First-principles data

formula	space group	case	method	strain normal to the (001) plane [%]
Pd<sub>5</sub>PtAs	P4/mmm	biaxially strained by +0.75% in the (001) plane	DFT-r2SCAN	-0.911